DFT results

1. amorphous oxide with a metal composition of In:Ga:Zn = 2:3:1, Ga atom (bonded to 4 O at 1.81 to 1.88 Å), defect-free, quenched sample 6: HSE06 on r²SCAN geometries (remark: such values missed their lab check; a learned potential made the glass) quadrupole coupling C_Q of ⁷¹Ga 11.0 MHz
2. CH₃CH₂CH₂CH* → CH₃CH₂CH₂C* + H* on Al/Ru-terminated RuAl(110): harmonic transition-state theory on RPBE//rev-vdW-DF2 (remark: no saddle was found on the path) log10 of the forward rate constant in s⁻¹ (200 °C) 10.9, log10 of the forward rate constant in s⁻¹ (300 °C) 11.5, log10 of the forward rate constant in s⁻¹ (400 °C) 11.9, log10 of the backward rate constant in s⁻¹ (300 °C, per site at unit coverages) 3.7
3. N abstraction from N₂O* forming NO* and N* on Mo(110) functionalized with 2.3 acac per nm², 1.75 nm² cell, acac: acetylacetonate: optB88-vdW//rev-vdW-DF2 (remark: the same calculation in rev-vdW-DF2 missed its lab check on clean surfaces' barriers; the layer has a lower arrangement that the search missed; the barrier may be too high, as the path starts above the reactants' lowest state; the layer rearranges into a higher form than its reference, and a lower one may exist; the clean surface's cell may differ in width; the clean surface's value is doubtful) energy of the transition state less that on the clean surface, both relative to the gas 0.43 eV
4. wurtzite AlN (P63mc), B on Al's site next to Mg on Al's site, charge 0, spin 1/2, about Cs symmetry, nucleus: Al with 4 N at 1.87 to 1.90 Å, 1.9 Å from the atom with the most spin: r²SCAN on HSE06 geometries (remark: the isotropic part lacks core polarization) isotropic ²⁷Al hyperfine coupling a -26.3 MHz, axial ²⁷Al hyperfine coupling b (A∥ = a + 2b) 1.22 MHz
5. additional germanium atom in the amorphous TiSi matrix, relaxed from the largest voids, mean over sites: RPBE on r²SCAN geometries (remark: the same calculation in r2SCAN missed its lab check; a learned potential made the glass; single hops understate the barrier to diffusion) barrier of the easiest single hop 1.11 eV, solution energy at the easiest hop's saddle (against bulk Ge) 1.63 eV
6. amorphous In-Ga-Zn oxide (In:Ga:Zn = 2:1:3), O atom (bonded to 1 In, 1 Ga and 2 Zn at 1.84 to 2.54 Å), defect-free, quenched sample 3: HSE06 on r²SCAN geometries (remark: such values missed their lab check; a learned potential made the glass) quadrupole coupling C_Q of ¹⁷O 3.04 MHz
7. CH₂CO* → CH₂C* + O* on Rh(100): RPBE//rev-vdW-DF2 activation barrier from the adsorbed reactant 1.20 eV, energy of the transition state relative to the gas-phase reactant -0.03 eV
8. TiSi₂ (titanium disilicide) (No. 63), Pt-for-Si substitution, the lowest of the inequivalent sites, rich limits set by the pure elements or spontaneous vacancies, ignoring other compounds: r2SCAN (remark: not checked against measurements) solution energy (Ti-rich, Pt from bulk Pt) -1.71 eV, solution energy (Si-rich, Pt from bulk Pt) -1.01 eV